First-principles data

monoclinic ZrO₂ [P2₁/c], complex of a substitutional N impurity at the O site and a F interstitial defect, charge -1, spin 1/2, on the O site with 3 Zr at a mean 2.09 Å, about C1 symmetry, nucleus: Zr with 7 O at 2.05 to 2.29 Å, 4.4 Å from the atom with the most spin
functional: r2SCAN on HSE06 geometries
remark: this charge is never the stable one; the isotropic part lacks core polarization; in a test radical the isotropic part was over 25% off the all-electron value
axial hyperfine parameter b of ⁹¹Zr (defined by A∥ = a + 2b): -1.32 MHz